We ran r²SCAN-D4//PBE0-D3(BJ) on the gas-phase reaction Ir(CO)4 → Ir(CO)3 + CO (remark: not checked against measurements) and found that its bond dissociation enthalpy at 298 K is 152.8 kJ/mol.

When the gas-phase reaction Si(CF3)(OMe)3 → Si(OMe)3 + CF3 is calculated with CCSD(T)//PBE0-D3(BJ), the bond dissociation enthalpy at 298 K is 395.6 kJ/mol.

We ran CCSD(T)//PBE0-D3(BJ) on the gas-phase reaction TePhCl → TeCl + Ph (remark: not checked against measurements; spin-orbit coupling is treated only roughly) and found that its bond dissociation enthalpy at 298 K is 267.4 kJ/mol.

When the gas-phase reaction HfBr(NMe2)3 → Hf(NMe2)3 + Br is calculated with PBE0-D3(BJ) (remark: not checked against measurements), the bond dissociation enthalpy at 298 K is 474.3 kJ/mol and the reaction entropy at 298 K and 1 bar is 140 J/(mol K).

We ran r²SCAN-D4//PBE0-D3(BJ) on the gas-phase reaction GaMe2(OSiMe3) → GaMe2 + OSiMe3 (remark: not checked against measurements) and found that its bond dissociation enthalpy at 298 K is 449.7 kJ/mol.

When the gas-phase reaction VOBr3 → VOBr2 + Br is calculated with CCSD(T)//PBE0-D3(BJ), the bond dissociation enthalpy at 298 K is 261.6 kJ/mol.

When the gas-phase reaction GeCl3(OtBu) → GeCl3 + OtBu is calculated with ωB97M-V//PBE0-D3(BJ) (remark: not checked against measurements), the bond dissociation enthalpy at 298 K is 356.4 kJ/mol, the Gibbs energy of reaction at 298 K and 1 bar is 300 kJ/mol, the Gibbs energy of reaction at 500 K and 1 bar is 260 kJ/mol and the Gibbs energy of reaction at 700 K and 1 bar is 220 kJ/mol.

We ran PBE0-D3(BJ) on the gas-phase reaction ZnCpCl → ZnCl + Cp (remark: not checked against measurements) and found that its bond dissociation enthalpy at 298 K is 273.1 kJ/mol and its reaction entropy at 298 K and 1 bar is 184 J/(mol K).

We ran PBE0-D3(BJ) on the gas-phase reaction AsH2(OEt) → AsH2 + OEt (remark: not checked against measurements) and found that its bond dissociation enthalpy at 298 K is 262.3 kJ/mol and its reaction entropy at 298 K and 1 bar is 179 J/(mol K).

We ran CCSD(T)//PBE0-D3(BJ) on the gas-phase reaction Zn(NMe2)(OiPr) → Zn(OiPr) + NMe2 (remark: not checked against measurements) and found that its bond dissociation enthalpy at 298 K is 298.7 kJ/mol.

We ran ωB97M(2)//PBE0-D3(BJ) on the gas-phase reaction Si(OMe)3(OCH2CF3) → Si(OMe)3 + OCH2CF3 (remark: not checked against measurements) and found that its bond dissociation enthalpy at 298 K is 531.0 kJ/mol.

When the gas-phase reaction Ga(EtCp)3 → Ga(EtCp)2 + EtCp is calculated with PBE0-D3(BJ) (remark: not checked against measurements), the bond dissociation enthalpy at 298 K is 249.1 kJ/mol and the reaction entropy at 298 K and 1 bar is 224 J/(mol K).

We ran r²SCAN-D4//PBE0-D3(BJ) on the gas-phase reaction BCl2(OEt) → BCl2 + OEt (remark: not checked against measurements) and found that its bond dissociation enthalpy at 298 K is 529.4 kJ/mol.

When the gas-phase reaction P(OiPr)3 → P(OiPr)2 + OiPr is calculated with ωB97M-V//PBE0-D3(BJ) (remark: not checked against measurements), the bond dissociation enthalpy at 298 K is 395.5 kJ/mol, the Gibbs energy of reaction at 298 K and 1 bar is 334 kJ/mol, the Gibbs energy of reaction at 500 K and 1 bar is 290 kJ/mol and the Gibbs energy of reaction at 700 K and 1 bar is 246 kJ/mol.

When the gas-phase reaction SOCl2 → SOCl + Cl is calculated with r²SCAN-D4//PBE0-D3(BJ) (remark: not checked against measurements), the bond dissociation enthalpy at 298 K is 221.7 kJ/mol.

We ran CCSD(T)//PBE0-D3(BJ) on the gas-phase reaction YCp2Me → YCp2 + Me (remark: not checked against measurements; the program warned about an electronic state) and found that its bond dissociation enthalpy at 298 K is 288.3 kJ/mol.

We ran r²SCAN-D4//PBE0-D3(BJ) on the gas-phase reaction AlHBr2 → AlBr2 + H (remark: not checked against measurements) and found that its bond dissociation enthalpy at 298 K is 327.0 kJ/mol.

We ran r²SCAN-D4//PBE0-D3(BJ) on the gas-phase reaction Ir(allyl)(C2H4)2 → Ir(allyl)(C2H4) + C2H4 (remark: not checked against measurements) and found that its bond dissociation enthalpy at 298 K is 160.4 kJ/mol.

When the gas-phase reaction WCl5(NH2Me) → WCl5 + MeNH2 is calculated with r²SCAN-D4//PBE0-D3(BJ) (remark: this method missed its lab check; spin-orbit coupling is treated only roughly), the bond dissociation enthalpy at 298 K is 126.1 kJ/mol.

When the gas-phase reaction BBr → B + Br is calculated with ωB97M(2)//PBE0-D3(BJ) (remark: not checked against measurements), the bond dissociation enthalpy at 298 K is 426.7 kJ/mol.

When the gas-phase reaction ReCp(CO)2(NH3) → ReCp(CO)(NH3) + CO is calculated with ωB97M(2)//PBE0-D3(BJ) (remark: not checked against measurements), the bond dissociation enthalpy at 298 K is 267.1 kJ/mol.

When the gas-phase reaction InH2(SMe) → InH2 + SMe is calculated with ωB97M-V//PBE0-D3(BJ) (remark: not checked against measurements), the bond dissociation enthalpy at 298 K is 303.7 kJ/mol, the Gibbs energy of reaction at 298 K and 1 bar is 260 kJ/mol, the Gibbs energy of reaction at 500 K and 1 bar is 230 kJ/mol and the Gibbs energy of reaction at 700 K and 1 bar is 200 kJ/mol.

We ran CCSD(T)//PBE0-D3(BJ) on the gas-phase reaction YHCl2 → YCl2 + H (remark: not checked against measurements) and found that its bond dissociation enthalpy at 298 K is 298.0 kJ/mol.

We ran ωB97M(2)//PBE0-D3(BJ) on the gas-phase reaction Li(OiPr) → Li + OiPr (remark: not checked against measurements) and found that its bond dissociation enthalpy at 298 K is 377.8 kJ/mol.